When Cs2GeH4 in P21/m is calculated with r²SCAN+rVV10, the minimum Ge–H interatomic distance is 1.59 Å and the minimum Cs–H interatomic distance is 2.81 Å. When PtSi in P63/mmc is calculated with DFT-r2SCAN, the number of 5d electrons per platinum atom in filled states is 8.9, the band center ε_5d − EF of occupied Pt states is -4.77 eV, the number of 3p electrons per silicon atom in filled states is 2.7 and the band center ε_3p − EF of occupied Si states is -4.64 eV.